First-principles data

r2SCAN gives an oxygen divacancy in corundum (alumina) (defect charge of +2) (remark: the vacancy's electrons may be shared out unevenly) a 2-atom average of the Al net atomic charge (Bader) at 1.4 Å from the defect center of 1.81 e, a 2-atom average of the O net atomic charge (Bader) at 2.3 Å from the defect center of -1.71 e, a 2-atom average of the O net atomic charge (Bader) at 2.9 Å from the defect center of -1.70 e, a 2-atom average of the Al net atomic charge (Bader) at 2.9 Å from the defect center of 2.48 e, a 2-atom average of the Al net atomic charge (Bader) at 3.3 Å from the defect center of 2.46 e and a 2-atom average of the O net atomic charge (Bader) at 3.3 Å from the defect center of -1.68 e.